HSE06 predicts that N on O's site next to Zr on Hf's site in monoclinic HfO2 [P21/c] (charge +2, spin 1/2, on the O site with 3 Hf at a mean 2.08 Å, about C1 symmetry, nucleus: Zr with 6 O at 2.04 to 2.28 Å and 1 N at 2.15 Å, part of the defect, 2.15 Å from the atom with the most spin) (remark: the isotropic part lacks core polarization) has a ⁹¹Zr anisotropic hyperfine coupling constant b (A∥ = a + 2b) of -1.02 MHz.

HSE06 gives a Te-on-O substitution in low quartz (SiO2) (charge +1, spin 1/2, about C1 symmetry, nucleus: O with 2 Si at 1.62 to 1.63 Å, 3.12 Å from the atom with the most spin) a smallest-magnitude principal value of the ¹⁷O hyperfine tensor of -17.5 MHz, an intermediate-magnitude principal value of the ¹⁷O hyperfine tensor of -17.5 MHz, a principal component of A(¹⁷O) with the largest absolute value of -32.5 MHz and a core-polarisation term of the isotropic ¹⁷O HFCC of 3.67 MHz.

r²SCAN on HSE06 geometries gives Ca on Al's site next to Ge on Al's site in α-Al2O3 [R-3c] (charge -1, spin 1/2, about C3 symmetry, nucleus: Al with 6 O at 1.85 to 2.00 Å, 3.54 Å from the atom with the most spin, mean of 3 alike) (remark: this charge is never the stable one) a ²⁷Al quadrupolar coupling constant of -3.74 MHz and a site spin magnetisation (Voronoi-cell integration) of 0.002 electrons.